Compound, Space group, System, Method, Remark, Result
bixbyite O3Sc2, -, "Al_Sc defect, global-minimum configuration found for each charge state", DFT-HSE06, not checked against measurements, (−/0) defect level above the top of the valence band 5.59 eV; pressure coefficient of the energy separation from the VBM up to the (0/-1) level 18 meV/GPa; pressure coefficient of the depth of the (0/-1) charge transition level below the conduction band edge -10 meV/GPa
MoHCp2 adsorbed on Si-terminated tetragonal MoSi2(112), -, -, RPBE//rev-vdW-DF2, the same calculation in rev-vdW-DF2 missed its lab check, "E_form (ref. Mo(s), CH4(g), H2(g)) 13.03 eV"
reaction 2 Al(CH3CH(CH2)CH3)3(g) + 1/2 [RhCl(PF3)2]2(g) → RhAl(s) + Al(CH3CH(CH2)CH3)2Cl(g) + 4 CH3C(CH2)CH3(g) + 2 PF3(g) + 2 H2(g), -, -, ωB97M(2) with measured sublimation enthalpies and rev-vdW-DF2's formation energy of the solid, the same calculation in ωB97M-V missed its lab check, enthalpy of reaction at 298 K 0.46 eV
CrO2Cl2 on clean Cu(111), -, molecularly adsorbed at 1.14 per nm², rev-vdW-DF2, -, shortest O-Cu bond length between adsorbate and surface 2.00 Å
amorphous In-Ga oxide (In:Ga = 1:1), -, "O atom (bonded to 2 In and 1 Ga; 3.49 Å from the defect) at an O vacancy holding two H (charge +2; as one H on metal and a hydroxyl; the missing O was bonded to 1 In and 2 Ga; nearest metals In at 2.0 Å, Ga at 2.2 Å, Ga at 2.2 Å, Ga at 3.2 Å and In at 3.3 Å)", DFT-r2SCAN, such values missed their lab check; a learned potential made the glass; the structure isn't a minimum in HSE06, oxygen-17 quadrupolar coupling C_Q 5.32 MHz; quadrupole asymmetry parameter η 0.22
amorphous 1:2:1 indium-gallium-zinc oxide, -, "O atom (bonded to 2 In and 1 Ga; 2.72 Å from the defect) at an O vacancy (charge +2; the missing O was bonded to 1 In and 2 Ga; nearest metals Ga at 2.1 Å, In at 2.4 Å, Ga at 2.5 Å, Ga at 3.2 Å and Ga at 3.4 Å)", DFT-r2SCAN, such values missed their lab check; a learned potential made the glass, oxygen-17 quadrupolar coupling C_Q 5.83 MHz; quadrupole asymmetry parameter η 0.62
4H-CSi, #186, "arsenic–vacancy pair moving on the silicon sublattice, path: the lowest for long-range travel, charge +1", DFT-PBEsol, a change of spin could lower the barrier; a rival form or path lies close; not checked against measurements, "migration volume (positive if pressure raises the barrier) 9.5 Å3; ∂Em/∂ε_biax in the (001) plane, tensile strain positive -97 meV/%; min. dE_m/dε over orientations (uniaxial stress ∥ [100], tensile ε > 0) -123 meV/%; max. dE_m/dε over orientations (uniaxial stress ∥ [100], tensile ε > 0) 131 meV/%"
phosphorus substituting for a single rhodium atom 3.3 Å beneath the silicon-terminated (011) surface of RhSi in the MnP structure, -, axis convention b < a < c, r2SCAN+rVV10 on rescaled rev-vdW-DF2 geometries, "the same calculation in rev-vdW-DF2 missed its lab check on pure metals; a whole plane shifted sideways, so it may depend on the slab's size", E_form(P_Rh) with respect to PH3(g) − 3/2 H2(g) and solid Rh 2.94 eV
"InGaZnO4 (amorphous, quench rate = 3 K/ps)", -, "In atom (bonded to 5 O at 2.04 to 2.43 Å), defect-free quenched configuration #2", HSE06 on r2SCAN geometries, "such values missed their lab check, which had only other elements; a learned potential made the glass", ¹¹⁵In quadrupole coupling C_Q (eQV_zz/h) 239 MHz
gas-phase reaction [GaH2(OEt)]2 → 2 GaH2(OEt), -, -, a collision-limit estimate on ωB97M-V//PBE0-D3(BJ), not checked against measurements, upper-limit estimate of log10(k∞ / s⁻¹) at T = 200 °C -0.9; upper-limit estimate of log10(k∞ / s⁻¹) at T = 300 °C 2.7; upper-limit estimate of log10(k∞ / s⁻¹) at T = 400 °C 5.3
gaseous tris(dimethylamido)indium (In(NMe2)3), -, "In atom (bonded to 3 N), free molecule", r2SCAN ΔSCF on r2SCAN+rVV10 geometries, "its lab check passed, but lacked some of these elements; its calibration, in a metal, may not carry over", "EB(In 3d5/2) (E_vac = 0, calibrated to one experimental line) 450.10 eV"
AlCl3 on clean W(110), -, molecularly adsorbed at 0.88 per nm², r2SCAN+rVV10, "at best metastable, as a reacted form is lower in r2SCAN+rVV10", adsorbate net charge from Bader analysis -0.32 e; ΔΦ 0.29 eV
"freestanding (001)-oriented HfO2 thin film 4 cation layers thick, cut from the ferroelectric orthorhombic Pca2_1 phase", -, "uncapped clean surfaces, c-axis polar, sides named for the polarization inherited from the bulk on cutting", HSE06 on r2SCAN+rVV10 geometries, "not checked against measurements; the film left that phase as it relaxed, and what it became depends on the search", "surface excess energy per unit area relative to the parent crystal, averaged over both sides 1.433 J/m^2; energy with respect to the bulk monoclinic (P21/c) phase 658.4 meV per cation; vacuum level offset ΔE_vac (positive polar face minus negative polar face) 0.00 eV"
beta-N4Si3, #176, "oxygen–vacancy pair moving on the nitrogen sublattice, path: the lowest for long-range travel along one line, charge +2", DFT-HSE06, a rival form or path lies close; the pair may not be bound; not checked against measurements, "lowest principal component of the activation elastic dipole tensor, transition state minus the orientation average of the ground state (positive if the crystal expands) -7.8 eV; intermediate principal component of the activation elastic dipole, saddle point minus orientation-averaged ground state (positive if it expands the crystal) 3.3 eV; largest principal value of the saddle-point elastic dipole tensor relative to the orientationally averaged ground-state dipole tensor (positive for lattice expansion) 18.5 eV"
"Ta on the Zr sublattice at the 180° domain boundary on (010) in polar orthorhombic ZrO2 (Pca2_1, No. 29)", -, "tetragonal mode in antiphase across the wall, in-register polar layers (Pbca-like), +1 charge state, defect position (0, 0, 0) in nonpolar parent cell units, one defect every 54 Å² of wall", LDA on r2SCAN+rVV10 geometries, "not checked against measurements; uncorrected for its images' field, which can attract the wall", domain-wall binding energy of the defect (positive = bound) -0.005 eV; abs(ΔE) between the two domains 0.001 eV
m-phase Hf0.5Zr0.5O2 (P21/c) containing scandium at 3.12% and tantalum at 3.12% of all cations, -, "stress-free, Hf15Zr15ScTaO64 SQS supercell, one configuration", r2SCAN+rVV10, -, mean static k value at fixed strain 18.7; smallest principal value of εr^S (static) 15.3; intermediate principal clamped static permittivity ε^S 19.6; maximum principal value of the clamped static dielectric tensor (constant strain) 21.3
"Si(OEt)4 adsorbed on Ru(0001), with a quarter layer of O in hcp hollows (2×2)", -, molecularly adsorbed at 0.99 per nm², r2SCAN+rVV10, -, shortest O-Ru bond length between adsorbate and surface 2.42 Å; maximum change in C–O bond length upon adsorption 0.038 Å; maximum change in Si–O bond length upon adsorption 0.033 Å; maximum change in C–H bond length upon adsorption 0.016 Å
gaseous arsenic trichloride (AsCl3), -, "Cl atom (bonded to As; one of 3 alike), free molecule", HSE06 ΔSCF on r2SCAN+rVV10 geometries, "its lab check passed, but lacked some of these elements", "EB(Cl 2p3/2) (E_vac = 0, calibrated to one experimental line) 206.03 eV; Cl 2p3/2 binding energy minus that of Cl bonded to H in gaseous HCl -1.36 eV"
reaction NiCp(NO)* → Ni(Cp)* + NO* on Ni/Si-terminated NiSi(111), -, -, RPBE//rev-vdW-DF2, -, energy barrier for the surface reaction from the adsorbed initial state 0.31 eV; ETS relative to the gas-phase reactant -1.02 eV
reaction 19/3 AlI3(g) + 5 NiCl2(g) → Ni5Al3(s) + 10/3 AlCl3(g) + 19/2 I2(g), -, -, optB88-vdW//rev-vdW-DF2, "this method missed its lab check, putting depositions too far uphill", "reaction energy without zero-point or thermal corrections -3.59 eV; free energy change of the reaction at 200 °C, 1 bar of each gas -3.14 eV; free energy change of the reaction at 300 °C, 1 bar of each gas -3.05 eV; free energy change of the reaction at 400 °C, 1 bar of each gas -2.94 eV"
hydrogenated amorphous silicon carbonitride (SiCN:H) with 21% H (modelled as Si46N32C26H28), -, "reaction Si-N + HF → Si-F + H-N of one molecule with one Si-N bond, at one 1.73 Å bond picked as typical, with the attacked Si bonded to 2 N and 2 C, and the leaving N to 3 Si at angles of 121° and 122° to the bond", transition-state theory on r2SCAN+rVV10, "not checked against measurements; the glass is a bond-switching model; this glass's gap and easiest reactions may be those of defects; may be several orders of magnitude too high; the highest of 2 saddles; rough, as the saddle's unstable mode wasn't resolved; the attacked bond doesn't fully break; no tunnelling or back reaction", "common logarithm of the rate constant in s⁻¹ at T = 25 °C, given a molecule neighboring the bond -13.4; log10 of the reaction rate per bond in s⁻¹ at 25 °C, in equilibrium with the gas at 1 bar -14.1"
hexafluoroacetylacetone (enol) adsorbed on α-quartz SiO2(0001) with 9.7 geminal silanols per nm², -, molecularly adsorbed at 0.70 per nm², ωB97M-V//r2SCAN+rVV10, the same calculation in r2SCAN+rVV10 missed its lab check, Ead (negative values indicate attraction to the surface) -0.60 eV
gaseous OsOCl⁻, -, "singlet, anion of: chlorooxoosmium", ωB97X-D3(BJ), -, zero-point energy 0.086 eV
AsNiSe, #198, geometry optimized at the r²SCAN level, LAK, -, Sharvin conductance per unit area through the (001) plane 0.481 ×10¹⁵ S/m²; Sharvin conductance per unit area through the (110) plane 0.435 ×10¹⁵ S/m²; Sharvin conductance per unit area through the (111) plane 0.444 ×10¹⁵ S/m²